Crystal & Symmetry & Case & Method & Remark & Vacuum work function [eV] \\
\hline
tetragonal GaCuSrN(100) slab & #129 & 3.7 Å thick layer & HSE06 & doubtful & 2.30 \\
cubic PuB12 (plutonium dodecaboride) & #225 & (001)-oriented surface, 3.7 Å thick layer & HSE06 & - & 5.96 \\